gas-phase reaction GeH2F2 → GeH2F + F by CCSD(T)//PBE0-D3(BJ) → BDE_298 542.1 kJ/mol
a-InGaZnO (In:Ga:Zn = 10:1:1), O atom (of a hydroxyl; neighbours In at 2.11 Å (which has 6 O), In at 2.13 Å (6 O); H at 0.973 Å; 0.97 Å from the defect) at interstitial H (charge +1; as a hydroxyl; nearest metals In at 2.6 Å, In at 2.6 Å, Ga at 2.7 Å, In at 3.1 Å and Zn at 3.2 Å), 1 eV smearing, energy calibration from the experimental ZnO peak position by LAK with a full core hole on r2SCAN geometries (remark: not checked against measurements; a learned potential made the glass) → cross section at the 1st of 2 maxima in the O K-edge NEXAFS spectrum 1.46 Mb, O K-edge XAS intensity at the top of peak 2 of 2 (as a cross section) 0.38 Mb
amorphous SiO2 with 4.1 Si-CH3 per nm², C atom (in a molecule with no bond to the surface; bonded to O and Co; one of 6 alike) of intact adsorbed dicobalt hexacarbonyl tert-butylacetylene, coverage 0.69 per nm² by PBEsol ΔSCF on r2SCAN+rVV10 geometries (remark: its lab check passed, but had no case like this; one small patch, and a learned potential made the glass; less sure, as electrons probably drifted into a level that the hole pulls down) → C 1s BE (vs. E_vac of the adsorbate-free surface, one-point calibration to experiment) 292.29 eV
gaseous [Mo(OEt)4]2 by ωB97M(2)//PBE0-D3(BJ) (remark: a ground state's spin is unsure) → energy of the broken-symmetry singlet relative to the quintet -31.3 kJ/mol
Si28B6P4O75 model of BPSG with three B and two P for every 14 Si, reaction P=O + NH3 → P(NH2)-OH of one molecule with one P=O bond, at one 1.45 Å bond picked for a low transition state, with the attacked P bonded to O at 1.45, O at 1.56, O at 1.57 and O at 1.58 Å, and the double bond's O to P at 1.45 Å, the 2nd of 2 such by r2SCAN+rVV10 (remark: the glass is a bond-switching model) → ΔZPE of the pre-reaction complex (vs. free molecule + bare glass) 0.06 eV, transition-state ΔZPE with respect to the free molecule and the bare glass -0.01 eV, ΔZPE of reaction (vs. free molecule + bare glass) 0.10 eV
hydroxylated wurtzite ZnO(0001), with 5.6 bridging OH per nm², C atom (in CH3O3S; bonded to 3 H and S) of the adsorbed product of the step OH* + MeSO3H → O3SMe* + H2O, coverage 0.92 per nm² by r2SCAN ΔSCF on r2SCAN+rVV10 geometries (remark: its lab check passed, but had no case like this; the slab has an unscreened polarization field; the slab's own field lowers the top's lines by roughly 0.2 eV against the substrate's; the product may have lower forms) → C 1s BE (vs. E_vac of the adsorbate-free surface, one-point calibration to experiment) 290.05 eV
free-standing InSe monolayer with B at the In site by hybrid DFT (HSE06) (remark: a lower bound, as the guest's own compounds aren't counted; not checked against measurements) → neutral-state formation energy at In-rich chemical potentials, with alpha-phase boron as the B source 2.00 eV, neutral-state formation energy at Se-rich chemical potentials, with alpha-phase boron as the B source 0.71 eV
TlCuSe2 (I-42d) by DFT (r2SCAN) → lattice constant a 5.892 Å, c lattice constant 11.844 Å; vs experiment: a = 5.844, c = 11.65 Å (chalcopyrite, L.T., 298 K)
reaction of CuI with HCOOH to form Cu(HCOO) and HI in the gas phase by collision-limit rate theory on r2SCAN-D4//ωB97X-D3(BJ) (remark: the same calculation in ωB97M-V missed its lab check on rates; no saddle was found, and the real rate may be far lower) → log10 k∞ at 100 °C (upper limit, k∞ in cm³ molecule⁻¹ s⁻¹) -21.8, log10 k∞ at 200 °C (upper limit, k∞ in cm³ molecule⁻¹ s⁻¹) -19.2, log10 k∞ at 300 °C (upper limit, k∞ in cm³ molecule⁻¹ s⁻¹) -17.5, log10 k∞ at 400 °C (upper limit, k∞ in cm³ molecule⁻¹ s⁻¹) -16.4
gadolinium-doped wurtzite Al0.83Sc0.17N (2.08% of cation sites), no applied stress, one quasirandom Al39Sc8GdN48 supercell, single-domain homogeneous reversal by way of the h-BN-type structure by DFT (PBEsol) (remark: not checked against measurements) → polarization reversal barrier 121.2 meV per formula unit, E_reversed − E_initial (dopants fixed in place) 1.3 meV per formula unit
AsCl⁺ + O + 2e⁻ channel in electron ionization of gaseous AsOCl by r2SCAN-D4//ωB97X-D3(BJ) (remark: not checked against measurements) → thermodynamic threshold energy at 0 K 14.26 eV
Fe–Rb pair (neutral atoms, isolated), rubidium projectile, iron target at rest, energies in the laboratory system, classical scattering by the repulsive branch of the lowest state identified by scalar-relativistic r2SCAN (remark: not checked against measurements) → nuclear stopping cross section at 253 eV 458 eV Å², nuclear stopping cross section at 759 eV 862 eV Å², nuclear stopping cross section at 2530 eV 1590 eV Å², nuclear stopping cross section at 7591 eV 2410 eV Å²
SiH3I* dissociation to SiH3* + I* on Ni-terminated δ-Ni2Si(100) (cell axes ordered b < a < c) by rev-vdW-DF2 (remark: this method missed its lab check; it probably has a faster way to split) → reaction barrier measured from the adsorbed reactant 0.32 eV, transition-state level on the energy profile, with the gas-phase reactant as zero -1.99 eV
the reaction Mo(N(CH3)2)4* + H* → Mo(N(CH3)2)3* + HN(CH3)2* on Mo(110) precovered with 11.4 H per nm², 1.75 nm² cell by RPBE//rev-vdW-DF2 (remark: the clean surface's cell may differ in width) → ΔΔE_TS (covered − clean, each vs. gas phase) 1.23 eV
the reaction CH3N(C)CH2* → CH3NC* + CH2* on Al/Co-terminated CoAl(110) by harmonic transition-state theory on RPBE//rev-vdW-DF2 (remark: the program warned about an electronic state) → base-10 logarithm of the forward reaction rate constant in s⁻¹ at 200 °C 3.8, base-10 logarithm of the forward reaction rate constant in s⁻¹ at 300 °C 5.4, base-10 logarithm of the forward reaction rate constant in s⁻¹ at 400 °C 6.6, log10 of the reverse rate constant in s⁻¹ at 300 °C, per site at unit coverages 1.7
low-density non-crystalline InGaZnO4 (mass density 4.75 g/cm³), Ga atom (neighbours O at 1.83, 1.89, 1.90, 2.02 and 2.12 Å; nearest metal Zn at 2.90 Å), no defects, quench #6 by DFT (r2SCAN) (remark: not checked against measurements; a learned potential made the glass) → Ga 1s binding energy shift in the initial-state approximation, relative to the Ga mean in the pristine film -0.12 eV
amorphous In-Ga-Zn oxide (In:Ga:Zn = 2:2:1), O atom (of a hydroxyl; neighbours In at 2.12 Å (which has 6 O), In at 2.25 Å (4 O), In at 2.43 Å (6 O); H at 0.969 Å; 0.97 Å from the defect) at interstitial H (charge -1; as a hydroxyl; nearest metals Ga at 2.7 Å, In at 2.7 Å, In at 2.8 Å, In at 2.9 Å and In at 3.1 Å) by LAK ΔSCF on r2SCAN geometries (remark: a learned potential made the glass; metals trap two of the electrons, and in HSE06 such forms are almost never as stable as charge +1; without the cell's charged background, about 0.2 eV higher per unit of positive charge) → O 1s core-level shift (CLS) from the mean O binding energy in the pristine film 0.83 eV
an extra Mo atom in amorphous GeSe2, charge 0, mean over cells' lowest sites by DD-PBE0 on r2SCAN geometries (remark: not checked against measurements; a learned potential made the glass; the guest binds to a flaw of the glass in some cells; the glass settled further in some cells) → solution energy relative to a free Mo atom -5.58 eV
Sr–Os pair (neutral atoms, isolated), state: lowest found, energy reference: free atoms by scalar-relativistic Hartree-Fock (remark: not checked against measurements) → V(r = 0.35 Å) 9783.4 eV, V(r = 0.4 Å) 6732.2 eV, V(r = 0.45 Å) 4739.4 eV, V(r = 0.5 Å) 3358.3 eV, V(r = 0.6 Å) 1775.1 eV, V(r = 0.7 Å) 1020.0 eV
5L WS2 (AbA CaC AcA CbC BcB), registry given bottom first, anions in caps by optB86b-vdW (remark: not checked against measurements) → a (fixed at the monolayer value) 3.168 Å, binding energy per interface between layers 25.25 meV/Å², Δφ (electrostatic potential in vacuum, above minus below) -0.2 mV, out-of-plane 2D polarization (positive upward) -0.002 pC/m
polar orthorhombic Hf0.5Zr0.5O2 (space group Pca2₁), (111) layer under equibiaxial strain of -1%, one Hf16Zr16O64 special quasi-random cell, domain-wall-free switching with interchange of spacer and polar sublayers by DFT (PBEsol) (remark: not checked against measurements) → polarization reversal barrier 56.7 meV per formula unit, ferroelectric polarization Ps along c, half of the total reversal 2P_s 56.4 μC/cm2
Al-terminated γ-TiAl(110) surface with adsorbed Al(N(CH3)2)3Cl by RPBE//rev-vdW-DF2 (remark: the same calculation in rev-vdW-DF2 missed its lab check) → formation energy with Al(s), CH4(g), NH3(g), HCl(g) and H2(g) as reference species 4.43 eV
a-InGaZnO (In:Ga:Zn = 1:3:2), O atom (bonded to 2 Ga and 1 Zn at 1.79 to 2.08 Å), no defects, quench #1 by HSE06 on r2SCAN geometries (remark: such values missed their lab check; a learned potential made the glass) → ¹⁷O C_Q 4.98 MHz
H-terminated Si(001)-(2×1) except at the reaction site, reaction Si3H8(g) → SiH(SiH3)2* + H* (dissociative adsorption) at the two atoms of one dimer (bare Si and bare Si), cell cross-section 2.36 nm² parallel to the surface by r2SCAN+rVV10 → product-state bond length of the newly formed Si–Si bond 2.35 Å, length of the newly formed H-Si bond in the product 1.49 Å
formation of surface-bound Co(Me-amd) and CH3NC(CH3)NCH2 species from adsorbed Co(CH3NC(CH3)NCH2)(Me-amd) on the Co/Si-terminated CoSi(100) facet, Me-amd: N,N'-dimethylacetamidinate by harmonic transition-state theory on r2SCAN+rVV10//rev-vdW-DF2 (remark: the same calculation in rev-vdW-DF2 missed its lab check on barriers; the energy of spin polarization is rev-vdW-DF2's; no saddle, and the path may rise further; the slab's lower magnetic state isn't used) → base-10 logarithm of the forward reaction rate constant in s⁻¹ at 200 °C 6.5, base-10 logarithm of the forward reaction rate constant in s⁻¹ at 300 °C 7.6, base-10 logarithm of the forward reaction rate constant in s⁻¹ at 400 °C 8.4, log10 of the reverse rate constant in s⁻¹ at 300 °C, per site at unit coverages 8.4
amorphous NiSi2, melt-quenched, atoms at rest by PBEsol + Kubo-Greenwood (remark: the same calculation in r2SCAN missed its lab check on glasses; such Si-rich glasses come out far too low; a learned potential made the glass) → ρ0 148 uOhm cm
gaseous SbCl2(OEt)⁻, doublet, anion of: dichloro(ethoxo)antimony by ωB97X-D3(BJ) → Sb Hirshfeld charge 0.25 e, Hirshfeld net atomic charge on each chlorine -0.47 e, Hirshfeld fragment charge of the ethoxido ligand -0.32 e, Sb Hirshfeld spin population 0.81, Hirshfeld atomic spin population of each Cl 0.06, Hirshfeld spin population of the ethoxide ligand 0.06
gas-phase dissociative ionization e⁻ + Ir(acac) → Ir⁺ + acac + 2 e⁻, acac: acetylacetonato by PBE0-D3(BJ)//ωB97X-D3(BJ) (remark: not checked against measurements; includes a large, rough spin-orbit shift; a ground state's spin is unsure) → thermodynamic threshold energy at 0 K 12.00 eV
zero-bias junction of FE Hf0.5Zr0.5O2(001) (Pca2_1) with Ti-terminated TiN(111) on both sides, 8 cation planes thick, ordered alloy, rock-salt TiN strained to fit the film, abrupt single-domain model, polarization counted from cubic fluorite, with 1/2 O added for each outermost cation at its top interface, at the top electrode by spin-polarized r2SCAN+rVV10 on geometries relaxed without spin (remark: the same calculation in r2SCAN+rVV10 missed its lab check; includes any change in the interface's bonding) → ferroelectric modulation of the electron barrier height (polarisation away from minus towards the electrode) 0.20 eV
amorphous Ta2O5 with 4.7 OH per nm², H2 adsorbed on a full inhibitor layer of acetic acid (bound by AcOH + OH* → C2H3O2* + H2O; 3.9 per nm²), 1.27 nm² cell by HSE06-D3(BJ)//r2SCAN+rVV10 (remark: r2SCAN+rVV10 missed its lab check on layers' densities and losses; one patch of a glass that a learned potential made; the reference surface relaxed to a lower form; the slab has a lower form) → E_ads of the molecule (negative = bound) -0.11 eV
pseudomorphic Al0.5Ga0.5N/GaN(0001), mean line of the regular N atoms inside the Al0.5Ga0.5N in a stack by PBEsol ΔSCF on HSE06 geometries (remark: one small model of the interface; the alloy is an ordered stand-in; includes this model's interface dipole) → nitrogen 1s core-electron binding energy (ref. GaN VBM, single-line experimental calibration) 396.04 eV
pristine iridium (111) substrate, surface Ir atom (bonded to 9 Ir, and to C of the adsorbate; 0.2 Å above the adsorbate-free surface's top heavy atom) beside reacted COS (split into CO (on Ir) and S (on Ir)), adsorption density 0.98 nm⁻² by r2SCAN on r2SCAN+rVV10 geometries (remark: other products may be lower) → Bader effective charge of iridium in the ground state 0.10 e, Ir Bader charge (core-hole state, incl. hole charge) -0.06 e